Calculated properties

Compound & Space group & Functional & Result \\
\hline
LaMgIrGe2 & I-4m2, tetragonal & r²SCAN & plasma frequency ωp 3.31 eV; Fermi-surface rms average of vF 4.68 ×10⁵ m/s; bulk resistivity × electron mean free path 22.0 ×10⁻¹⁶ Ω m²; smallest principal plasma frequency 3.29 eV; maximum plasma frequency 3.34 eV; electrical resistivity times electron mean free path (ρ·λ) for transport along the best axis 21.3 ×10⁻¹⁶ Ω m² \\
LaPd4Al6 & P-6m2, hexagonal & r²SCAN & plasma frequency ωp 4.74 eV; Fermi-surface rms average of vF 6.33 ×10⁵ m/s; bulk resistivity × electron mean free path 14.9 ×10⁻¹⁶ Ω m²; smallest principal plasma frequency 3.93 eV; maximum plasma frequency 6.03 eV; electrical resistivity times electron mean free path (ρ·λ) for transport along the best axis 9.69 ×10⁻¹⁶ Ω m² \\
ZrCrP & P4/nmm, tetragonal & r²SCAN & plasma frequency ωp 2.21 eV; Fermi-surface rms average of vF 2.42 ×10⁵ m/s; bulk resistivity × electron mean free path 27.5 ×10⁻¹⁶ Ω m²; smallest principal plasma frequency 2.15 eV; maximum plasma frequency 2.31 eV; electrical resistivity times electron mean free path (ρ·λ) for transport along the best axis 21.5 ×10⁻¹⁶ Ω m² \\
FeZn7 & Fm-3m, cubic & r²SCAN & plasma frequency ωp 6.68 eV; Fermi-surface rms average of vF 9.07 ×10⁵ m/s; bulk resistivity × electron mean free path 11.6 ×10⁻¹⁶ Ω m²; current spin polarisation P 56 % \\
MgIrGe & P4/nmm & r²SCAN & plasma frequency ωp 4.48 eV; Fermi-surface rms average of vF 5.60 ×10⁵ m/s; bulk resistivity × electron mean free path 14.4 ×10⁻¹⁶ Ω m²; smallest principal plasma frequency 3.62 eV; maximum plasma frequency 4.85 eV; electrical resistivity times electron mean free path (ρ·λ) for transport along the best axis 12.7 ×10⁻¹⁶ Ω m² \\
YMg2As2 & P-3m1, trigonal & r²SCAN & plasma frequency ωp 3.87 eV; Fermi-surface rms average of vF 6.55 ×10⁵ m/s; bulk resistivity × electron mean free path 22.0 ×10⁻¹⁶ Ω m²; smallest principal plasma frequency 0.85 eV; maximum plasma frequency 4.70 eV; electrical resistivity times electron mean free path (ρ·λ) for transport along the best axis 14.9 ×10⁻¹⁶ Ω m² \\
Sc3Nb & I4/mmm & r²SCAN & plasma frequency ωp 2.37 eV; Fermi-surface rms average of vF 2.40 ×10⁵ m/s; bulk resistivity × electron mean free path 24.4 ×10⁻¹⁶ Ω m²; smallest principal plasma frequency 2.14 eV; maximum plasma frequency 2.78 eV; electrical resistivity times electron mean free path (ρ·λ) for transport along the best axis 18.6 ×10⁻¹⁶ Ω m² \\
VFe6Al & P4/mmm, tetragonal & r²SCAN & plasma frequency ωp 4.34 eV; Fermi-surface rms average of vF 4.12 ×10⁵ m/s; bulk resistivity × electron mean free path 12.8 ×10⁻¹⁶ Ω m²; smallest principal plasma frequency 3.50 eV; maximum plasma frequency 4.70 eV; electrical resistivity times electron mean free path (ρ·λ) for transport along the best axis 11.7 ×10⁻¹⁶ Ω m² \\